According to DFT-HSE06, Ag2Sn3SiAs6 [P1] (remark: doubtful: it includes the strain energy of another functional's geometry) has an energy relative to the composition-weighted average of AgSn2As3 and AgSi2As3 in their Cc forms of 9.623 meV per atom.